With optB86b-vdW, we obtain for In4SSe3 (P3m1, #156) a hole mass (harmonic mean over directions) of 0.113 m_e.
With HSE06@PBE, we obtain for a sheet of HgAu2SiS4 a calculated band gap of 1.82 eV.
Calculations on BiSbSe3 (Cc, #9) with PBE yield a lattice constant a of 10.88 Å, a lattice constant b of 7.963 Å, a lattice constant c of 7.314 Å, a density of 6.184 g/cm³, a mean distance to the nearest neighbour of 2.718 Å and a β of the conventional cell of 105.7 °.
Calculations on a sheet of Pb2SSe with PBEsol (remark: doubtful) yield an ionization energy of 4.41 eV.
With PBE, we obtain for AsGa3Sb2 (Imm2, #44) (-2.4% uniaxial strain along [100]) (remark: without LO-TO splitting) a highest zone-center phonon of 240 cm⁻¹.
Calculations on monoclinic CoSb2 (P21/c, #14) (+1% biaxial strain in the (001) plane) with PBEsol yield a longest distance from Co to its first shell of neighbours of 2.576 Å and a strain normal to the (001) plane of -0.658 %.
Calculations on FePd (R-3m, #166) with PBE yield a density of states within about 0.2 eV of the Fermi level of 0.910 states/eV per atom, a mean Fermi velocity of 3.729 10⁵ m/s, a spin polarisation near the Fermi level of -69.11 % and a largest spin moment on one atom of 2.918 μB. Experiment gives FePd (CuAuI type, P4/mmm) an ordered moment of 2.85 μB (for Fe).
Calculations on La2LuO6Y (Pm, #6) (+0.8% biaxial strain in the (100) plane) with PET-OMat-S (machine-learned potential) yield a volume of 15.0 Å³ per atom.